Computed values

CHGNet 0.3.0+D3(BJ) (machine-learned potential) gives monoclinic Al1 Cl6 Sb1 (space group C2/m) (under biaxial strain of -0.5% in the (010) plane) a volume of 27.6 Å³ per atom.
r²SCAN predicts that ZnSnGePAs (space group P1) has a volume of 22.0 Å³ per atom.
r2SCAN+D4 gives triclinic C7H6N4Se (space group P-1) a volume of 11.0 Å³ per atom.
MACE-MPA-0 (machine-learned potential) predicts that Sc2FeAl4Sn2 (space group I4/mmm) has a volume of 18.8 Å³ per atom.
PBEsol predicts that cubic Ge1 Li1 Pd1 Sc1 (space group P-43m) (under biaxial strain of -1% in the (111) plane) has a volume of 15.8 Å³ per atom.
r2SCAN+rVV10+SOC gives hexagonal Mg6 Sr1 Zn4 (space group P-6m2) a volume of 20.9 Å³ per atom.
SG4 gives TaCu3Al (space group Cmcm) a volume of 13.3 Å³ per atom.
r2SCAN+rVV10 predicts that triclinic C20H10N4S2 (space group P-1) has a volume of 10.9 Å³ per atom.